Calculated properties

crystal	symmetry	functional	result
CdP2	#98	DFT (r2SCAN)	electron mass (in the ab plane) 0.97 m_e; electron mass (along c) 0.13 m_e
Sc3SI4Br3	P3m1	r2SCAN+rVV10	electron mass (in the ab plane) 1.3 m_e
Rb3NpCl7	#8	r2SCAN+rVV10	electron mass (along b) 34 m_e; electron mass (at 8° from the normal to the ab plane) 35 m_e
As2Se3	#2	r2SCAN+rVV10	electron mass (at 12° from c) 0.32 m_e; electron mass (at 24° from [111]) 0.81 m_e; electron mass (at 24° from [1−10]) 2.2 m_e
K2SnS6O21	P-3	DFT (r2SCAN)	electron mass (in the ab plane) 3.0 m_e; electron mass (along c) 6.7 m_e
Zn2CoO4	#91	r2SCAN+U	electron mass (in the ab plane) 5.8 m_e; electron mass (along c) 47 m_e
C9H14ClNO4	#2	r2SCAN+rVV10	electron mass (at 6° from a) 3.6 m_e; electron mass (at 2° from b) 5.5 m_e
Na2Sb2(C2O4)F6	#15	DFT (r2SCAN)	electron mass (along c) 4.6 m_e; electron mass (along b) 7.0 m_e